DFT results

According to DFT (r2SCAN), monoclinic Y$_{2}$Al$_{3}$Si$_{2}$ in C2/m, monoclinic has a net spin moment of 0.0 μ_B/atom.

At the DFT (r2SCAN) level, Y2Mo3Si4 in P21/c shows a net spin moment of 0.0 μ_B/atom.

At the DFT (r2SCAN) level, alpha-Rh$_{2}$O$_{3}$ shows a net spin moment of 0.0 μ_B/atom.

According to DFT (r2SCAN), orthorhombic Ti$_{4}$Zn$_{3}$Al in Pmmm, orthorhombic has a net spin moment of 0.0 μ_B/atom.

At the DFT (r2SCAN) level, orthorhombic ScTi$_{4}$N$_{5}$ in Immm, orthorhombic shows a net spin moment of 0.0 μ_B/atom.

At the DFT (r2SCAN) level, tetragonal Rb$_{2}$CrF$_{6}$ in I4/mmm, tetragonal (remark: the magnetic order is undecided) shows a net spin moment of 0.2 μ_B/atom.

At the DFT (r2SCAN) level, orthorhombic NbVCr in Imma, orthorhombic (remark: the magnetic order is undecided) shows a net spin moment of 0.0 μ_B/atom.

At the revTPSS level, CaCu5-type YCu$_{5}$ shows a net spin moment of 0.0 μ_B/atom.

According to DFT (r2SCAN), hexagonal EuNi$_{2}$Ga$_{3}$ in P6/mmm, hexagonal has a net spin moment of 0.0 μ_B/atom.

According to DFT (r2SCAN), orthorhombic K$_{2}$SO$_{4}$ in Pnma, orthorhombic has a net spin moment of 0.0 μ_B/atom.

According to DFT (r2SCAN), cubic Na$_{3}$N in Pm$\bar{3}$m, cubic has a net spin moment of 0.0 μ_B/atom.

According to DFT (r2SCAN), orthorhombic Nb$_{2}$Pt$_{3}$ in Immm, orthorhombic has a net spin moment of 0.0 μ_B/atom.

At the rev-vdW-DF2 level, monoclinic P$_{2}$Cl$_{4}$ in P2$_{1}$/c, monoclinic shows a net spin moment of 0.0 μ_B/atom.

At the DFT (r2SCAN) level, orthorhombic Ba$_{2}$Sn$_{2}$Bi in Immm, orthorhombic shows a net spin moment of 0.0 μ_B/atom.

According to DFT (r2SCAN), hexagonal Ti$_{5}$Ga$_{4}$ in P6$_{3}$/mcm, hexagonal (remark: the magnetic order is undecided) has a net spin moment of 0.3 μ_B/atom.

At the DFT (r2SCAN) level, cubic Sr$_{2}$AuSb in Fm$\bar{3}$m, cubic shows a net spin moment of 0.0 μ_B/atom.

According to DFT (r2SCAN), monoclinic LiFe$_{2}$I$_{6}$ in C2/c, monoclinic has a net spin moment of 0.0 μ_B/atom.

According to DFT (r2SCAN), hexagonal HfBe$_{5}$ in P6/mmm, hexagonal has a net spin moment of 0.0 μ_B/atom.

At the DFT (r2SCAN) level, rhombohedral Sc$_{6}$TeO$_{12}$ in R$\bar{3}$, rhombohedral shows a net spin moment of 0.0 μ_B/atom.

According to DFT (PBEsol), CaY2O in R-3m has a net spin moment of 0.0 μ_B/atom.

At the r²SCAN+rVV10 level, tetragonal Na$_{3}$PS$_{4}$ shows a net spin moment of 0.0 μ_B/atom.

At the OFR2 level, Ti3Pt in Pm-3n shows a net spin moment of 0.0 μ_B/atom.

At the DFT (r2SCAN) level, trigonal TiTa$_{2}$C$_{3}$ in P$\bar{3}$m1, trigonal shows a net spin moment of 0.0 μ_B/atom.

According to r²SCAN+U, MnF6 in P-1 has a net spin moment of 0.1 μ_B/atom.

At the DFT (r2SCAN) level, zircon-type YAsO4 in I41/amd shows a net spin moment of 0.0 μ_B/atom.

According to DFT (r2SCAN), tetragonal LiIr$_{2}$O$_{6}$ in P4$_{2}$/mnm, tetragonal has a net spin moment of 0.0 μ_B/atom.

According to DFT (r2SCAN), cubic Rb$_{2}$B$_{12}$H$_{12}$ in Fm$\bar{3}$, cubic has a net spin moment of 0.0 μ_B/atom.

According to DFT (r2SCAN), half-Heusler TiPtSn has a net spin moment of 0.0 μ_B/atom.

According to DFT (r2SCAN), cubic BaPtSi in P2$_{1}$3, cubic has a net spin moment of 0.0 μ_B/atom.

According to optB86b-vdW, GaSI in Pca21 has a net spin moment of 0.0 μ_B/atom.

At the r²SCAN+D4 level, C6H8N10 in P21/c shows a net spin moment of 0.0 μ_B/atom.

According to r²SCAN+rVV10, orthorhombic Sn$_{2}$SeS in Pmc2$_{1}$, orthorhombic has a net spin moment of 0.0 μ_B/atom.